Lu3ScB8 (P6/mmm) by r²SCAN => formation energy -0.81 eV/atom
Bi₆Ga₅In (#156), under biaxial strain of -3% in the (0001) plane by GGA-PBEsol => mean in-plane stress, positive in tension -2.555 GPa
ScAs3Se4Te2 (Cm) by rVV10 => computed band gap 0.28 eV
NbPt3 (P63/mmc) by GGA-PBEsol => density of states within about 0.4 eV of the Fermi level 0.610 states/eV per atom, shear modulus (Hill average) 108.9 GPa, Young's modulus (Hill average) 289.4 GPa, elastic constant C11 475.7 GPa, elastic constant C12 197.0 GPa, elastic constant C13 187.2 GPa
BeZn3S2Se2 (Pm) by PET-MAD-S 1.6 (machine-learned potential) (remark: without LO-TO splitting) => highest zone-center phonon 499 cm-1
Ba2LaRuO6 (R-3), +1.5% biaxial strain in the (0001) plane by r2SCAN+SOC (remark: not the ground state) => magnetic moment 0.30 μB/atom
YPd2Al (P63/mmc), +2.25% shear strain between [11-20] and [1-100] by HSE => computed band gap 0.00 eV
B2BrI5 (Pm) by rVV10 => volume 36.3 Å³/atom